The neutral point defect V(C) (site 1 of 3) in trigonal Ge₃Si₂C₃ in P3m1, No. 156 (cell size N_atoms = 32) was studied in DFT (PBEsol), where its electronic density of states near the Fermi level (within about 0.4 eV) equals 0.184 states/eV per atom.
Within rev-vdW-DF2, a two-dimensional structure of hexagonal boron nitride in P6̄m2, No. 187 (layer number N = 1) (remark: doubtful) is found to have an electron band mass of 0.96 m₀.
The (11-20) surface of TaVN2 in P-6m2 (4.3 Å film) was studied in DFT (PBE), where its work function φ equals 3.94 eV.
a trigonal NiZnInSb(112̄0) slab in P3m1, No. 156 (6.4 Å slab) was studied in DFT (PBE), where its electronic density of states near the Fermi level (within about 0.2 eV) equals 0.672 states/eV per atom.